Calculated properties

HSE gives the (11-20) surface of InSiO3 in P-31m (4.8 Å film) a valence band maximum below the vacuum level of 8.0 eV.

r²SCAN predicts that La2TaN3O (100) in Immm (film thickness 7.9 Å) has a valence band maximum below the vacuum level of 3.0 eV.